Within r2SCAN, Ca2PdNbO6 [P21/m, no. 11] is found to have an elastic modulus c46 of 1.6 GPa.
Sc7Te [Cmcm, no. 63] was studied in r2SCAN, where its elastic modulus c44 equals 38.5 GPa, its elastic modulus c55 equals 51.6 GPa and its elastic modulus c66 equals 38.5 GPa.
Within r2SCAN, VCr2Si [Ama2] is found to have an elastic modulus c11 of 453 GPa, an elastic modulus c12 of 80.6 GPa, an elastic modulus c13 of 79.9 GPa, an elastic modulus c22 of 396 GPa, an elastic modulus c23 of 104 GPa and an elastic modulus c33 of 400 GPa.
WPt3 [Pmmn, no. 59] was studied in r2SCAN, where its elastic modulus c11 equals 503 GPa, its elastic modulus c12 equals 192 GPa, its elastic modulus c13 equals 216 GPa, its elastic modulus c22 equals 525 GPa, its elastic modulus c23 equals 218 GPa and its elastic modulus c33 equals 481 GPa.
Within r2SCAN, Al2O3 [Pna21, no. 33] is found to have an elastic modulus c11 of 417 GPa, an elastic modulus c12 of 163 GPa, an elastic modulus c13 of 128 GPa, an elastic modulus c22 of 371 GPa, an elastic modulus c23 of 131 GPa and an elastic modulus c33 of 377 GPa.
Within r2SCAN, Ti3As [P42/n, no. 86] is found to have an elastic modulus c16 of -2.8 GPa.
RhZn2Ga [P21/m, no. 11] was studied in r2SCAN, where its elastic modulus c46 equals -1.4 GPa.
Within r2SCAN, Y2CoNiC [P4/mmm, no. 123] is found to have an elastic modulus c11 of 228 GPa, an elastic modulus c12 of 53.1 GPa, an elastic modulus c13 of 31.6 GPa, an elastic modulus c33 of 339 GPa, an elastic modulus c44 of 31.7 GPa and an elastic modulus c66 of 50.3 GPa.
HfNiCu [Cmcm, no. 63] was studied in r2SCAN, where its elastic modulus c44 equals 53.2 GPa, its elastic modulus c55 equals 101 GPa and its elastic modulus c66 equals 79.7 GPa.
Within r²SCAN+rVV10, BaSbS2F [P-1] is found to have an elastic modulus c44 of 12.4 GPa, an elastic modulus c55 of 15.8 GPa, an elastic modulus c66 of 17.2 GPa, an elastic modulus c14 of -1.0 GPa, an elastic modulus c15 of 3.0 GPa and an elastic modulus c16 of 0.2 GPa.
Within r2SCAN, Sc3CuZn2 [P4/mmm] is found to have an elastic modulus c11 of 126 GPa, an elastic modulus c12 of 67.1 GPa, an elastic modulus c13 of 67.9 GPa, an elastic modulus c33 of 123 GPa, an elastic modulus c44 of 66.8 GPa and an elastic modulus c66 of 68.2 GPa.
La2YInC [P4/mmm, no. 123] was studied in r2SCAN, where its elastic modulus c11 equals 124 GPa, its elastic modulus c12 equals 25.0 GPa, its elastic modulus c13 equals 37.0 GPa, its elastic modulus c33 equals 137 GPa, its elastic modulus c44 equals 50.4 GPa and its elastic modulus c66 equals 34.4 GPa.
Within r2SCAN, TiNb3Ge2C2 [P3m1, no. 156] is found to have an elastic modulus c11 of 261 GPa, an elastic modulus c12 of 155 GPa, an elastic modulus c13 of 151 GPa, an elastic modulus c33 of 290 GPa, an elastic modulus c44 of 155 GPa and an elastic modulus c14 of 3.0 GPa.
Within r2SCAN, ordered Hf0.5Zr1.5Rh [P4mm, no. 99] is found to have an elastic modulus c11 of 216 GPa, an elastic modulus c12 of 122 GPa, an elastic modulus c13 of 110 GPa, an elastic modulus c33 of 191 GPa, an elastic modulus c44 of 65.4 GPa and an elastic modulus c66 of 58.0 GPa.
Within r2SCAN, DyCuSi [P63/mmc] is found to have an elastic modulus c11 of 223 GPa, an elastic modulus c12 of 57.4 GPa, an elastic modulus c13 of 72.3 GPa, an elastic modulus c33 of 116 GPa and an elastic modulus c44 of 64.5 GPa.
Within r2SCAN, PrEuCuS3 [Pnma] is found to have an elastic modulus c11 of 129 GPa, an elastic modulus c12 of 33.5 GPa, an elastic modulus c13 of 53.5 GPa, an elastic modulus c22 of 131 GPa, an elastic modulus c23 of 47.8 GPa and an elastic modulus c33 of 111 GPa.
Within r2SCAN, CaSnN2 [Pna21, no. 33] is found to have an elastic modulus c11 of 138 GPa, an elastic modulus c12 of 116 GPa, an elastic modulus c13 of 64.5 GPa, an elastic modulus c22 of 175 GPa, an elastic modulus c23 of 98.7 GPa and an elastic modulus c33 of 119 GPa.
C14H10Cl4Fe2N8 [P21/c] was studied in r²SCAN+rVV10, where its elastic modulus c11 equals 51.6 GPa, its elastic modulus c12 equals 7.4 GPa, its elastic modulus c13 equals 12.5 GPa, its elastic modulus c22 equals 46.4 GPa, its elastic modulus c23 equals 10.5 GPa and its elastic modulus c33 equals 32.0 GPa.
Within r2SCAN, Ca2Pt3Ge [R-3m, no. 166] is found to have an elastic modulus c11 of 225 GPa, an elastic modulus c12 of 77.5 GPa, an elastic modulus c13 of 84.9 GPa, an elastic modulus c33 of 218 GPa, an elastic modulus c44 of 29.9 GPa and an elastic modulus c14 of 2.5 GPa.
FeCoSn2 [P2/m, no. 10] was studied in r2SCAN, where its elastic modulus c44 equals 53.2 GPa, its elastic modulus c55 equals 43.4 GPa, its elastic modulus c66 equals 55.1 GPa, its elastic modulus c15 equals 0.0 GPa, its elastic modulus c25 equals -3.7 GPa and its elastic modulus c35 equals 7.7 GPa.
Cu2Ag3Zn4 [C2/m] was studied in r2SCAN, where its elastic modulus c44 equals 71.1 GPa, its elastic modulus c55 equals 50.1 GPa, its elastic modulus c66 equals 73.9 GPa, its elastic modulus c15 equals -31.7 GPa, its elastic modulus c25 equals -0.3 GPa and its elastic modulus c35 equals 26.3 GPa.
Y2ScHfAs4 [P2/m] was studied in r2SCAN, where its elastic modulus c46 equals 22.1 GPa.
Within r2SCAN, Lu2Si2O7 [P21/c, no. 14] is found to have an elastic modulus c46 of -31.6 GPa.
Within r2SCAN, SrO2 [C2/c, no. 15] is found to have an elastic modulus c11 of 155 GPa, an elastic modulus c12 of 47.9 GPa, an elastic modulus c13 of 55.7 GPa, an elastic modulus c22 of 113 GPa, an elastic modulus c23 of 49.7 GPa and an elastic modulus c33 of 140 GPa.